Calculated properties

HfZrO4 [Pc], Rh on Hf's site, net spin 1 μB at charge -2 and 0 μB at charge -3, in a metastable form at charge -3 by DD-r2SCAN (remark: a lower electronic state was found; such values missed their lab check) → vertical photoionisation energy for electron release from charge state -3 2.58 eV
reaction Co(CH3C(CH2)CH3)(tmeda)Cl* → Co(tmeda)Cl* + CH3C(CH2)CH3* on Al/Co-terminated CoAl(110), tmeda: tetramethylethylenediamine by harmonic transition-state theory on optB88-vdW//rev-vdW-DF2 (remark: the same calculation in rev-vdW-DF2 missed its lab check on barriers; a bond is so stretched that an adsorbate may be little more than its pieces) → log10(k$_1$/s⁻¹), forward step, T = 200 °C 7.7, log10(k$_1$/s⁻¹), forward step, T = 300 °C 9.1
gaseous BCl2(iPr-amd), name: dichloro(N,N'-diisopropylacetamidinato)borane by binary-encounter-Bethe (BEB) theory on Hartree-Fock orbitals with an ωB97M-V threshold (remark: not checked against measurements) → total electron ionization cross section at 70 eV 31.2 Å², total electron ionization cross section at 100 eV 30.5 Å², total electron ionization cross section at 200 eV 24.3 Å², total electron ionization cross section at 500 eV 14.2 Å², total electron ionization cross section at 1000 eV 8.62 Å²
bare, distorted (100) surface of cubic TaN, surface Ta atom (bonded to 5 N, and to Cl and Mo of the adsorbate; 0.5 Å below the adsorbate-free surface's top heavy atom; one of 2 alike) beside reacted MoOCl4 (split into Cl4Mo (on N and Ta) and O (on Ta)), adsorbed at an areal density of 0.65/nm² by PBEsol ΔSCF on r2SCAN+rVV10 geometries (remark: its lab check passed, but had no case like this; the thin slab distorts; the surface is metastable, as it has a lower form; the slab is probably too thin, so it may be 0.4 eV off; its calibration, in a metal, may not carry over; other products may be lower) → Ta 4f7/2 core-level binding energy relative to E$_F$ (calibrated against one experimental peak) 23.90 eV